Calculated properties

Q: What does r2SCAN give for CuAlTe2 (space group #160) (+1.5% uniaxial strain along [1-100])?
A: The atomic volume is 27.7 Å^3/atom.

Q: What does r2SCAN+D3(BJ) give for AsSI (space group #11)?
A: The atomic volume is 29.5 Å^3/atom.

Task: estimate the r2SCAN result for BeCdZn2Te4 (space group #160).
Answer: atomic volume 28.7 Å^3/atom

Q: What does PBEsol give for Sc6Sn2N (space group #225)?
A: The atomic volume is 19.5 Å^3/atom.